First-principles data

Within GAM, monoclinic AsTe<sub>2</sub> in C2/m is found to have a calculated E<sub>g</sub> of 0.32 eV.